Simulation summary

We ran hybrid DFT (HSE06) on a slab model of the (110) surface of ZnNaK2F6 (about 9 Å thick, with Br for the outermost F) and found that its computed Eg is 0.00 eV. When the point defect Co(Ru) (site 5 of 7) in NiRh2Ru7 [P3m1] (3.57% Co) is calculated with SG4, the density of states within about 0.4 eV of the Fermi energy is 1.045 states/eV per atom. We ran DFT (LDA) on TaSiGe [P3112] and found that its volume per atom is 14.8 Å³/atom. When the point defect Te(P) (site 5 of 5) in AlGa5P5As [P1] (1 in 10) is calculated with DFT (r2SCAN), the cell parameter a is 3.901 Å, the b-axis lattice constant is 6.924 Å, the unit-cell edge length c is 10.33 Å, the average distance from the dopant site to its 4 nearest neighbors is 2.645 Å and the lattice volume change on a per-atom basis is 3.259 %. When the (010) surface of MgCd4Se5 [Cm] (6.4 Å film) is calculated with hybrid DFT (HSE06), the computed minimum direct band gap is 2.552 eV. When Ta substituting for Y (site 4 of 4) in Ba3Y4O9 [R3] (8.33% Ta) is calculated with DFT-PBEsol, the cell parameter a is 6.015 Å, the unit-cell edge length c is 25.23 Å, the average distance from the dopant site to its 6 nearest neighbors is 2.015 Å and the lattice volume change on a per-atom basis is -1.315 %. When Au6RuHf2(001) surface [C2/m] (12.4 Å film) is calculated with DFT (r2SCAN), the work function φ is 4.62 eV. We ran hybrid DFT (HSE06) on the point defect Ge(P) (8-fold site) in Cd2Sr3P4 [C2/m] (1 in 16) and found that its computed energy separation between the highest filled and lowest empty states is 0.000 eV. When TiPt2S5Se [P3m1] is calculated with DFT (LDA) (remark: doubtful: it includes the strain energy of another functional's geometry), the formation energy is -0.78 eV per atom. When the point defect Rh(Ge)[0] in Al4RhYGe2 [R-3m] (32-atom cell, from the pure elements) is calculated with DFT-PBEsol, the defect formation enthalpy ΔHf is 0.33 eV. We ran DFT-PBEsol on Co5Cr(010) surface [Cm] (7.4 Å film) (remark: doubtful) and found that its average nearest-neighbor distance is 2.385 Å, its slab thickness d between the centres of the outermost atoms is 6.275 Å and its minimum interatomic distance is 2.370 Å. We ran PET-OMat-S (machine-learned potential) on the (11-20) surface of NbW2AlN4 [P3m1] (4.5 Å film) and found that its specific surface energy is 1.37 J m⁻².